Computed values

- TiWO5 (Amm2): PBEsol volume 13 Å^3/atom
- PtAsF, sheet, +1.5% uniaxial strain in its plane, at right angles to a shortest lattice vector: HSE06 (remark: doubtful) electron affinity χ 4.1 eV
- PtNi4Zn5 (C2/m), -1.5% uniaxial strain along [100]: PBEsol (remark: doubtful) electronic DOS g(E_F) 0.253 states/eV per atom
- W3HfS8 (P-6m2), on the lattice of W3VS8: PBE electronic DOS in a window of about ±0.4 eV centered on the Fermi energy 0.117 states/eV per atom
- HfO2 (hafnium(IV) oxide) (P42/nmc): AM05 compression modulus 206 GPa; vs measured: HfO2 (PbCl2 type, Pnma): bulk modulus 340 GPa
- GeSi5N8 (Pm), [010]–[001] shear strain: +6.75%: HSE06@PBE theoretical bandgap energy 5.6 eV
- InGaAl3As5 (R3m): PET-MAD-S 1.6 (machine-learned potential) (remark: without LO-TO splitting) top zone-centre optical mode 380 cm^-1
- Zr3Ti4N7 (Immm): PBE longest Ti–X distance (X = first-shell neighbor) 2.219 Å
- BaSrTi2Se6 (P4/mmm), external pressure of 2 GPa: PBE length of lattice vector a 5.005 Å, lattice constant c 9.989 Å, D_calc 5.274 g cm⁻³, mean NN distance 2.701 Å, minimum distance from Ti to its nearest neighbors 2.484 Å, longest Ti–X distance (X = first-shell neighbor) 2.510 Å
- cubic lanthanum aluminium oxide, +3% axial strain in the [111] direction: LDA E(ε) − E(0) 11.12 meV atom⁻¹, stress along the uniaxial loading direction (positive for tension) 11.23 GPa
- HfZr3O8 (P-4m2), +0.75% (001) biaxial strain: PBEsol volume 11 Å^3/atom
- GaAlP2 (R3m): PET-MAD-S 1.6 (machine-learned potential) elastic modulus C44 42.41 GPa
- MgP2SnS6, 2D sheet: PBEsol ionization potential (IP) 5.7 eV
- Ba2HfZrO6 (P4/mmm): PBE (remark: doubtful) orientationally averaged effective hole mass (harmonic average) 1.181 m₀
- Mg3GaAs (Pm-3m): PBEsol (remark: without LO-TO splitting) top zone-centre optical mode 415 cm^-1
- RbFeO2 (rubidium ferrite) (Pna21): r2SCAN net magnetization 0.0 μB/atom